First-principles data

When ordered Ta$_{0.5}$Nb$_{0.5}$VO$_{5}$ (#1) is calculated with hybrid DFT (HSE06), the lattice constant a is 3.700 Å, the lattice constant b is 7.489 Å and the lattice constant c is 7.586 Å.
When a scheelite lutetium orthovanadate(101) slab (4.5 Å film) is calculated with HSE12s, the electron affinity is 2.88 eV.
When a Hf dopant on a Rh site (Hf$_\text{Rh}$) in B2 RhIn (1 in 16) is calculated with DFT (r2SCAN), the density of states within about 0.4 eV of the Fermi level is 0.498 states/eV per atom.
We ran DFT (r2SCAN) on TiNiAl$_{5}$ (#123) and found that its lattice constant a is 4.052 Å, its lattice constant c is 6.484 Å, its density is 3.766 g/cm³, its mean distance to the nearest neighbour is 2.526 Å and its mean distance from Ni to its 8 nearest neighbours is 2.421 Å.
When a neutral Pd vacancy (4-fold site) in SrPd2GaSi (P4/nmm) (40-atom cell, from the pure elements) is calculated with MACE-MPA-0 (machine-learned potential), the defect formation energy is 2.02 eV.
When the (10-10) surface of Ti3Ir2In3 (P-62m) (19.0 Å film) is calculated with hybrid DFT (HSE06), the theoretical band gap is 0.00 eV.
When an Al dopant on a Ge site (Al$_\text{Ge}$) (site 4 of 5) in ordered Ge$_{0.9375}$Si$_{0.0625}$ (#42) (1 in 30) is calculated with hybrid DFT (HSE06), the theoretical widest gap near the Fermi level is 0.668 eV and the theoretical gap between filled and empty levels is 0.000 eV.
When Hf$_{3}$AuCu$_{2}$Zn$_{3}$ (#189) is calculated with hybrid DFT (HSE06), the density of states within about 0.2 eV of the Fermi level is 0.434 states/eV per atom.
When the (010) surface of MgHg2S3 (Imm2) (12.3 Å film) is calculated with HISS, the theoretical smallest direct gap is 2.417 eV.
When Sc$_{3}$Ir$_{2}$Cu (#123) is calculated with DFT (PBEsol), the elastic constant C33 is 188.1 GPa, the elastic constant C44 is 74.12 GPa, the Poisson's ratio (Hill average) is 0.299, the longitudinal speed of sound in a polycrystal is 4.832 km/s, the transverse speed of sound in a polycrystal is 2.587 km/s and the elastic Debye temperature is 338.9 K.
We ran DFT-LDA on a Hg dopant on an Al site (Hg$_\text{Al}$) in yttrium orthoaluminate (#62) (1 in 8) and found that its net spin moment of the cell is 1 μB and its largest spin moment on one atom is 0.198 μB.
We ran hybrid DFT (HSE06) on a neutral vanadium-on-Ta antisite defect (site 2 of 2) in TiTa$_{2}$VC$_{3}$ (#160) (28-atom cell) and found that its density of states within about 0.4 eV of the Fermi level is 0.422 states/eV per atom.
When a B dopant on a P site (B$_\text{P}$) (3-fold site) in Ba$_{3}$Cu$_{4}$P$_{4}$ (#164) (1 in 12) is calculated with DFT (PBEsol), the density of states within about 0.4 eV of the Fermi level is 0.514 states/eV per atom.
We ran hybrid DFT (HSE06) on an In$_{6}$Al$_{7}$(10$\bar{1}$1) slab (#166) (14.3 Å film) and found that its density of states within about 0.2 eV of the Fermi level is 0.403 states/eV per atom.
We ran DFT (r2SCAN) on an AgCrTe$_{2}$(11$\bar{2}$0) slab (#166) (3.9 Å film) (remark: doubtful) and found that its density of states within about 0.2 eV of the Fermi level is 0.328 states/eV per atom.
When Rb2MnHgCl6 (R-3) is calculated with DFT (r2SCAN) (remark: not the ground state), the largest spin moment on one atom is 4.517 μB.